{"formula": "CsNi₁₂CuZn₉Sb₂", "sg": "P4/mmm", "xc": "r2SCAN meta-GGA", "computed band gap [eV]": 0.00}
{"formula": "Zr₃TeO₈", "sg": "Pca2₁", "xc": "r2SCAN meta-GGA", "bulk modulus [GPa]": 95}
{"formula": "Ga₂GeO₅", "sg": "P-6", "xc": "r2SCAN meta-GGA", "volume [Å³ per atom]": 13.2}
{"formula": "La₆Ge₆V₅S₂₂", "sg": "P-1", "xc": "r²SCAN+rVV10", "magnetic moment [μB per atom]": 0.00}
{"formula": "delafossite CuAlO₂", "sg": "R-3m", "expt.": "density 5.06 g/cm³ (delafossite)", "xc": "r²SCAN+rVV10", "density [g/cm³]": 5.18, "energy above competing phases [meV/atom]": -20, "cohesive energy [eV/atom]": 5.72}
{"formula": "TiNbO₄", "sg": "Aem2", "xc": "r2SCAN meta-GGA", "formation energy [eV per atom]": -2.94}
{"formula": "Zn₄O(SeO₄)₃", "sg": "F-43c", "case": "(111) facet", "xc": "r2SCAN meta-GGA", "remark": "may be polar", "surface energy [J/m²]": 0.52}
{"formula": "Sr₈Mn₇TaSe₈O₄₈", "sg": "C2", "xc": "r²SCAN+U", "shear modulus [GPa]": 55, "Young's modulus [GPa]": 142}
{"formula": "Ti₃Cr₂Tc₂", "sg": "R-3m", "case": "(01-12) facet", "xc": "r2SCAN meta-GGA", "work function [eV]": 3.44}
{"formula": "RbScTe2", "sg": "I4/mcm", "xc": "HSE06 hybrid DFT", "computed band gap [eV]": 2.18}
{"formula": "Ta₂NbC₂S", "sg": "P6₃/mmc", "xc": "r2SCAN meta-GGA", "computed band gap [eV]": 0.00}
{"formula": "Li8PbCd4Sn3Te16", "sg": "Pm", "xc": "r²SCAN+rVV10", "volume [Å³ per atom]": 32.7}
{"formula": "Hf₃W₂NiCu₃", "sg": "I4mm", "xc": "r2SCAN meta-GGA", "spin polarisation of the current, negative for the minority spin [%]": 0.00, "lowest plasma frequency of any direction [eV]": 1.85, "highest plasma frequency of any direction [eV]": 4.57, "resistivity times mean free path [10⁻¹⁶ Ω m²]": 15.8, "resistivity times mean free path, along the best axis [10⁻¹⁶ Ω m²]": 11.5, "resistivity times mean free path, along the worst axis [10⁻¹⁶ Ω m²]": 65.7}
{"formula": "K₁₂Hg₂BiTe₅", "sg": "R3m", "xc": "r²SCAN+rVV10", "bulk modulus [GPa]": 16}
{"formula": "Nb₃Se₂S₄", "sg": "P4₂/n", "xc": "r2SCAN meta-GGA", "formation energy [eV per atom]": -0.96}
{"formula": "Cs8K4La4H3F21", "sg": "P-1", "case": "(021) surface", "xc": "r2SCAN meta-GGA", "surface energy [J/m²]": 0.27}
{"formula": "HfNb3Se2", "sg": "Cm", "xc": "r²SCAN+rVV10", "shear modulus [GPa]": 54, "Young's modulus [GPa]": 138}
{"formula": "CsTa₁₄Si₁₄N₃₅", "sg": "P3", "xc": "r2SCAN meta-GGA", "volume [Å³ per atom]": 13.1}
{"formula": "Ba₃Sr₃Bi₂N₂", "sg": "P6₃/mmc", "case": "(10-10) facet", "xc": "r²SCAN+rVV10", "surface energy [J/m²]": 0.71}
{"formula": "fcc Ca", "sg": "Fm-3m", "case": "(111) facet", "xc": "r2SCAN meta-GGA", "surface energy [J/m²]": 0.50}
{"formula": "ErOF", "sg": "Pnma", "case": "Na interstitial defect (Naᵢ)", "xc": "r²SCAN, against HSE06's band edges", "remark": "4f levels left out", "defect's donor level, below the conduction-band bottom [eV]": 1.23, "defect's deepest level, from the nearer band edge [eV]": 1.23}
{"formula": "Fe₅Ga", "sg": "Cmmm", "xc": "r2SCAN meta-GGA", "density [g/cm³]": 7.99, "energy above competing phases [meV/atom]": 23, "cohesive energy [eV/atom]": 4.43, "states at Fermi level [per eV per atom]": 0.52}
{"formula": "WAlC2", "sg": "P63/mmc", "xc": "r2SCAN meta-GGA", "density [g/cm³]": 9.91, "energy above competing phases [meV/atom]": 279, "cohesive energy [eV/atom]": 6.60, "states at Fermi level [per eV per atom]": 0.64}
{"formula": "LaBiO₂Se", "sg": "I4₁/amd", "xc": "r2SCAN meta-GGA", "formation energy [eV per atom]": -2.22}